Simulation summary

Formula	Symmetry	Theory	Theoretical density [g/cm³]	Average nearest-neighbor distance [Å]	Unit-cell parameter a [Å]	c [Å]	Mean distance between the indium site and the 14 closest atoms [Å]
Sc4RhCu2In	R-3m	r²SCAN	5.938	2.772	4.698	23.03	3.090